| Compound | Symmetry | Case | Theory | Largest persistent d-electron local moment in the paramagnet [μB] | Largest instantaneous d-shell magnetic moment [μB] | Quasiparticle mass renormalisation |
|---|---|---|---|---|---|---|
| In3Ag2Co2Sb3 | P3m1 | at 2 GPa | PBEsol+DMFT | 0.163 | 1.353 | 1.218 |
| MnCo₂Al₂Ga₂ | #115 | - | PBEsol+DMFT | 1.606 | 2.381 | 2.812 |